Simulation summary

1. MoNbCa2O6 (space group #14), T = 300 K: r2SCAN+U frequency below which heat is carried (50%) 79 cm-1, frequency below which heat is carried (90%) 219 cm-1
2. CaYCuTeS2 (space group Cmcm), at 600 K: r2SCAN meta-GGA frequency below which heat is carried (50%) 46 cm-1, frequency below which heat is carried (90%) 112 cm-1
3. AlB2-type VB2, T = 300 K: r2SCAN meta-GGA frequency below which heat is carried (50%) 151 cm-1, frequency below which heat is carried (90%) 270 cm-1
4. GeRuS (space group #31), T = 300 K: r2SCAN meta-GGA frequency below which heat is carried (50%) 90 cm-1, frequency below which heat is carried (90%) 177 cm-1
5. PbSe (space group #8), T = 300 K: r2SCAN+rVV10 frequency below which heat is carried (50%) 25 cm-1, frequency below which heat is carried (90%) 55 cm-1
6. Ba3Si6O9N4 (space group #143), T = 600 K: r2SCAN meta-GGA frequency below which heat is carried (50%) 53 cm-1, frequency below which heat is carried (90%) 515 cm-1
7. Hg2WO4 (space group C2/c), at 600 K: r2SCAN+rVV10 frequency below which heat is carried (50%) 33 cm-1, frequency below which heat is carried (90%) 354 cm-1
8. WGd2O6 (space group #19), T = 300 K: r2SCAN meta-GGA frequency below which heat is carried (50%) 42 cm-1, frequency below which heat is carried (90%) 103 cm-1
9. NiV2O6 (space group C2/c), at 300 K: r2SCAN+U frequency below which heat is carried (50%) 70 cm-1, frequency below which heat is carried (90%) 341 cm-1
10. Sc2O3 (space group #167), T = 600 K: r2SCAN meta-GGA frequency below which heat is carried (50%) 101 cm-1, frequency below which heat is carried (90%) 288 cm-1
11. Li2PO2N (space group Cmc21), at 600 K: r2SCAN meta-GGA frequency below which heat is carried (50%) 109 cm-1, frequency below which heat is carried (90%) 340 cm-1
12. BaY2Te4 (space group Pnma), at 300 K: r2SCAN+rVV10 frequency below which heat is carried (50%) 37 cm-1, frequency below which heat is carried (90%) 88 cm-1